MgSiN2 (R-3m), Au substituting for Mg, 1 in 7 by DFT (PBEsol) -> substitution energy 6.67 eV
α-LiAlO2 (R-3m), neutral Al vacancy, 64-atom cell by r2SCAN meta-GGA -> net spin moment of the cell 3 μB, largest spin moment on one atom 0.371 μB
Hf2TiN3 (Immm), (001) surface, 4.7 Å film by CHGNet 0.3.0 (machine-learned potential) -> surface energy 1.45 J/m²
W2SSe3 (P-6m2, no. 187), Te at the Se position (site 3 of 3), 1 in 18 by PBE+D3(BJ) -> substitution energy 0.88 eV